Computed values

LDA on r2SCAN+rVV10 geometries predicts that a free-standing (001) film of 6 cation layers cut from polar orthorhombic (Pca21) Hf0.5Zr0.5O2 (polar axis c, Hf and Zr in alternate planes, 1×2 cell, with 2 × (OH⁻ added on the positive face and H⁺ added on the negative face), doped with 2 La for Hf and 1 O vacancy per 53 Å² cell, dopants in the outermost cation layer at the polarization's positive face) (remark: not checked against measurements; includes a lasting rearrangement of the host; sensitive to the arrangement of H) has a change on doping in the vacuum-level step (polarization's positive face minus polarization's negative face) of -0.35 eV.
r2SCAN on r2SCAN+rVV10 geometries gives a substrate-free ZrO2 film with a thickness of 6 cation layers, cut parallel to the (001) plane of the polar Pca21 crystal (polar axis c, 1×2 cell, with 2 × (OH⁻ added on the positive face and H⁺ added on the negative face), doped with 1 Al for Zr and 1 interstitial H per 53 Å² cell, dopants in the outermost cation layer at the polarization's positive face) (remark: not checked against measurements; sensitive to the arrangement of H) a change on doping in the vacuum-level step (polarization's positive face minus polarization's negative face) of -0.26 eV.